Compound	Symmetry	Theory	Bulk modulus B<sub>0</sub> [GPa]
MoTiN<sub>2</sub>	P312	DFT (PBEsol)	335
W<sub>4</sub>C<sub>3</sub>	Cmmm	PET-MAD-S 1.6 (machine-learned potential)	354